DFT results

Crystal, Space group, Theory, Result
Ta5CrC3Si3, Cm, PBE, density of states within about 0.4 eV of the Fermi level 0.426 states/eV per atom
trigonal SnPb₂S₃, P3̄m1, HSE06, theoretical smallest direct gap 0.525 eV